Computed values

Calculations on Nb (niobium metal) with PBE (remark: doubtful) yield a density of states within about 0.4 eV of the Fermi level of 1.404 states/eV per atom. With PBE, we obtain for monoclinic Pd3BiSbSe2 (C2/m, no. 12) a density of states within about 0.4 eV of the Fermi level of 0.342 states/eV per atom and an energy of mixing from Pd3Bi2Se2 and Pd3Sb2Se2 in the C2/m structure of -15.42 meV/atom. With r2SCAN, we obtain for CuPt-ordered Ga2AsSb (R3m) a density of states within about 0.4 eV of the Fermi level of 0.023 states/eV per atom. With PBE, we obtain for a neutral O interstitial (O_i) in hexagonal TaSnS2 (P63/mmc, no. 194) (32 atoms/cell) a density of states within about 0.4 eV of the Fermi level of 0.301 states/eV per atom. With PBE+D3(BJ), we obtain for LaAuGe (P63mc) a density of states within about 0.4 eV of the Fermi level of 0.235 states/eV per atom. With rVV10, we obtain for a substitutional Sb impurity at the Te site (Sb_Te) in hexagonal WZrS2Te2 (P-6m2, no. 187) (substituted fraction x = 1/8) (remark: doubtful) a density of states within about 0.4 eV of the Fermi level of 0.540 states/eV per atom. With rSCAN, we obtain for a neutral Ti vacancy (V_Ti) in orthorhombic ordered TiTa0.5Nb0.5Al6 (Pmmm, no. 47) (32 atoms/cell) a density of states within about 0.4 eV of the Fermi level of 0.307 states/eV per atom. Calculations on hexagonal Zn5Ga (P-6m2, no. 187) with TPSS yield a density of states within about 0.4 eV of the Fermi level of 0.266 states/eV per atom. With PBEsol, we obtain for a substitutional C impurity at the N site (C_N) (site 2 of 2) in monoclinic TaNbN (Cm, no. 8) (16.7% C doping) (remark: doubtful: the average over energy may be far from the value at the Fermi level itself, and can even change the other way) a density of states within about 0.4 eV of the Fermi level of 0.356 states/eV per atom. With WC, we obtain for a substitutional Ag impurity at the In site (Ag_In) in Ti2InC MAX phase (25% Ag doping) a density of states within about 0.4 eV of the Fermi level of 0.504 states/eV per atom. Calculations on an orthorhombic PdNiGe2(100) slab (Pmn21, no. 31) (3.6 Å slab) with PBE yield a density of states within about 0.4 eV of the Fermi level of 0.596 states/eV per atom. Calculations on a substitutional I impurity at the Se site (I_Se) in rock-salt lanthanum monoselenide (substituted fraction x = 1/16) with PBE yield a density of states within about 0.4 eV of the Fermi level of 0.643 states/eV per atom. With PBEsol, we obtain for Th2Ga (I4/mcm) a density of states within about 0.4 eV of the Fermi level of 1.047 states/eV per atom. With PBE+D3(BJ), we obtain for a neutral Au vacancy (next to 7 In and 1 Sb) in Au2In3Sb (R3m) (under +2% of biaxial strain in the (0001) plane (on the ordered crystal's own axes), 24-atom cell) (remark: doubtful) a density of states within about 0.4 eV of the Fermi level of 0.367 states/eV per atom. With WC, we obtain for a substitutional N impurity at the C site (N_C) (site 2 of 4) in trigonal Ti3Nb3Al2C4 (P3m1, no. 156) (25% N doping) a density of states within about 0.4 eV of the Fermi level of 0.303 states/eV per atom. With PBE, we obtain for a neutral C vacancy (V_C) (site 1 of 4) in monoclinic ordered Si2.5Ge0.5C2 (Cm, no. 8) (30 atoms/cell) a density of states within about 0.4 eV of the Fermi level of 0.132 states/eV per atom.